Calculated properties

Formula  System  Theory  Remark  A$_{iso}$(¹¹⁵In) [MHz]  ¹¹⁵In hyperfine interaction along the principal axis of weakest coupling [MHz]  Principal ¹¹⁵In hyperfine coupling constant of intermediate magnitude [MHz]  ¹¹⁵In HFCC (largest-magnitude principal component) [MHz]
non-crystalline InGaZnO$_4$  In atom (neighbours O at 2.06, 2.10, 2.18, 2.21 and 2.24 Å; nearest metal Ga at 3.13 Å; 5.1 Å from the defect) at an O vacancy holding two H (charge +1; as one H on metal and a hydroxyl; the missing O was bonded to 1 In and 2 Ga; nearest metals Ga at 2.0 Å, Ga at 2.2 Å, In at 2.3 Å, Zn at 2.9 Å and Zn at 3.0 Å)  LAK on r2SCAN geometries  not checked against measurements; a learned potential made the glass; it may ionize in a larger cell; the isotropic part lacks core polarization; this form is never the stable one in HSE06  243  240  240  249
a-In-Ga-O (cation ratio In:Ga = 1:2)  In atom (neighbours O at 2.10, 2.13, 2.15, 2.15 and 2.23 Å; nearest metal Ga at 3.18 Å; 3.82 Å from the defect) at an O vacancy holding one H (charge 0; as H on metal; the missing O was bonded to 3 In and 1 Ga; nearest metals Ga at 1.8 Å, In at 2.2 Å, In at 2.4 Å, In at 2.8 Å and Ga at 3.0 Å)  HSE06 on r2SCAN geometries  not checked against measurements; a learned potential made the glass; this method's Ga and In couplings were 30 to 70% too small in two measured radicals; the isotropic part lacks core polarization; this form is never the stable one in HSE06  77.0  74.0  75.0  82.0
a-In-Zn-O (cation ratio In:Zn = 1:1)  In atom (neighbours O at 2.03, 2.07, 2.10, 2.22 and 2.35 Å; H at 2.42 Å; nearest metal Zn at 3.18 Å; 2.42 Å from the defect) at interstitial H (charge 0; as H on metal; nearest metals Zn at 1.6 Å, Zn at 1.9 Å, In at 2.4 Å, Zn at 3.1 Å and Zn at 3.2 Å)  LAK on r2SCAN geometries  a learned potential made the glass; the structure isn't a minimum in HSE06; the isotropic part lacks core polarization; this form is never the stable one in HSE06  -74.0  -71.0  -75.0  -77.0
amorphous In-Zn oxide (In:Zn = 1:2)  In atom (neighbours O at 2.09, 2.14, 2.21, 2.22, 2.23 and 2.33 Å; nearest metal Zn at 3.05 Å; 3.71 Å from the defect) at interstitial H (charge 0; as H on metal; nearest metals Zn at 1.7 Å, In at 2.2 Å, Zn at 2.3 Å, Zn at 2.7 Å and In at 3.2 Å)  HSE06 on r2SCAN geometries  a learned potential made the glass; the structure isn't a minimum in HSE06; this method's Ga and In couplings were 30 to 70% too small in two measured radicals; the isotropic part lacks core polarization; this form is never the stable one in HSE06  -34.6  -34.1  -34.7  -34.9